Simulation summary

formula  space group  system  theory  result
LiSrZnF6  P312  -  HSE06  density of states within about 0.4 eV of the Fermi energy 0.558 states/eV per atom
Sn2PtS6  -  neutral S vacancy (next to 1 Pt and 2 Sn) in a sheet, 27-atom cell, from the pure elements  PET-OMat-S (machine-learned potential)  defect formation energy 1.71 eV
La₂STe₂  Cmc2₁  antimony-on-tellurium substitution (Sb_Te) (10-fold site), 1 in 12  LDA  cell spin magnetic moment 1 μ_B; max. atomic spin moment ms 0.568 μ_B
CrRh3  I4/mmm  (100) surface, 5.6 Å film  PBEsol  avg. NN distance rNN 2.581 Å; slab thickness d between the centres of the outermost atoms 3.634 Å; shortest interatomic distance 2.580 Å
Al₆PAs₅  C222  gallium-on-aluminum substitution (Ga_Al) (next to 3 As and 1 P), 1 in 12  r2SCAN+D4  calculated max. energy gap near EF 1.716 eV; calculated ε(lowest unoccupied) − ε(highest occupied) 1.716 eV
layered LiMoO2  R-3m  (10-10) surface, 5.6 Å film  PBEsol  electron work function 4.17 eV
SnPd₂BaSb  P1̄  -  PBEsol  unit-cell parameter a 4.660 Å; lattice parameter b 4.677 Å; lattice constant c 10.81 Å
Cu₂Ag₂Co₃  I4mm  (1 0 0)-oriented surface, 6.6 Å film  MACE-MPA-0 (machine-learned potential)  γ_surf 1.40 J/m²